| compound | symmetry | system | method | remark | surface energy [J/m2] | experimental value |
|---|---|---|---|---|---|---|
| (101)-oriented V<sub>8</sub>ScY<sub>7</sub>O<sub>32</sub> surface | I-4 | - | DFT-r2SCAN | - | 1.09 | - |
| (010)-oriented SnCdCu<sub>2</sub>Te<sub>3</sub>S surface | Cm | - | DFT-r2SCAN | - | 0.43 | - |
| (100)-oriented RhPS surface | P2<sub>1</sub>3 | - | DFT-r2SCAN | - | 1.34 | - |
| (01-11)-oriented Ir<sub>2</sub>CuO<sub>6</sub> surface | P321 | - | DFT-r2SCAN | - | 1.54 | - |
| (010)-oriented ReSr<sub>2</sub>N<sub>3</sub> surface | C2/c | - | DFT-r2SCAN | - | 0.76 | - |
| (112)-oriented NiCoZr surface | Imma | - | DFT-r2SCAN | - | 2.32 | - |
| KMg5Pt2 | Immm | (013) surface | r²SCAN+rVV10 | - | 0.79 | - |
| (2-1-12)-oriented SrSiTeO<sub>6</sub> surface | P312 | - | r²SCAN+rVV10 | - | 1.19 | - |
| (1-11)-oriented ScP<sub>3</sub>O<sub>9</sub> surface | P-1 | - | DFT-r2SCAN | - | 0.88 | - |
| (310)-oriented Hg<sub>2</sub>Ge<sub>2</sub>As<sub>3</sub>P surface | C2 | - | r²SCAN+rVV10 | - | 0.65 | - |
| (010)-oriented Sc<sub>7</sub>Si<sub>2</sub>Te<sub>2</sub> surface | Imm2 | - | r²SCAN+rVV10 | - | 0.99 | - |
| ZrCu2Zn | Fm-3m | (311) surface | DFT-r2SCAN | - | 1.89 | - |
| (112)-oriented Ga<sub>3</sub>CuLa surface | I4mm | - | DFT-r2SCAN | - | 1.08 | - |
| (11-21)-oriented Al<sub>2</sub>FeZr<sub>6</sub> surface | P-62m | - | r²SCAN+rVV10 | - | 1.95 | - |
| 10H-SiC | P3m1 | (11-21) surface | r²SCAN+rVV10 | may be polar | 3.53 | SiC (phase not stated): mean surface energy = 2.8 J/m² (ceramic) |
| (10-1)-oriented ThTl<sub>4</sub>Te<sub>4</sub> surface | C2/m | - | DFT-r2SCAN | - | 0.11 | - |
| (2-15)-oriented SnAl<sub>8</sub>Cd<sub>7</sub>Sb<sub>8</sub>Te<sub>8</sub> surface | P1 | - | DFT-r2SCAN | - | 0.37 | - |
| (111)-oriented Zn<sub>6</sub>Ru surface | Fm-3m | - | DFT-r2SCAN | - | 1.14 | - |
| (001)-oriented SnHf<sub>8</sub>Cr<sub>8</sub>Ag<sub>7</sub>S<sub>32</sub> surface | Fmm2 | - | DFT-r2SCAN | - | 0.58 | - |
| (211)-oriented gamma-Mg<sub>2</sub>SiO<sub>4</sub> surface | - | - | DFT-r2SCAN | - | 1.75 | - |
| (001)-oriented Fe<sub>2</sub>GeO<sub>5</sub> surface | P-1 | - | DFT-r2SCAN | - | 0.80 | - |
| (201)-oriented Sb<sub>2</sub>Se<sub>2</sub>S surface | Pnma | - | r²SCAN+rVV10 | - | 0.27 | - |
| (114)-oriented PtFe<sub>2</sub> surface | I4<sub>1</sub>/amd | - | DFT-r2SCAN | - | 2.08 | - |
| (52-70)-oriented Fe<sub>12</sub>Tc surface | R-3 | - | DFT-r2SCAN | - | 2.54 | - |
| (150)-oriented Ga<sub>3</sub>Pt<sub>4</sub>Y<sub>2</sub> surface | Cmce | - | DFT-r2SCAN | - | 1.36 | - |
| (311)-oriented CrMo<sub>24</sub>W<sub>7</sub> surface | Fm-3m | NSP calculation | DFT-r2SCAN | - | 3.45 | - |
| (001)-oriented RbP<sub>3</sub>O<sub>8</sub> surface | Pc | - | DFT-r2SCAN | may be polar | 0.56 | - |
| (0001)-oriented SnAlMo<sub>3</sub>Nb<sub>3</sub> surface | R3 | - | DFT-r2SCAN | - | 2.51 | - |
| (110)-oriented CoFe<sub>3</sub> surface | P4/mmm | - | DFT-r2SCAN | - | 2.79 | - |
| (411)-oriented Au<sub>4</sub>Cu<sub>5</sub> surface | I4/mmm | - | DFT-r2SCAN | - | 1.22 | - |
| (10-14)-oriented Ga<sub>4</sub>Co<sub>5</sub>Mn surface | R-3m | - | DFT-r2SCAN | - | 2.11 | - |
| (101)-oriented CdAg<sub>2</sub>SiO<sub>4</sub> surface | I-4 | - | DFT-r2SCAN | may be polar | 0.71 | - |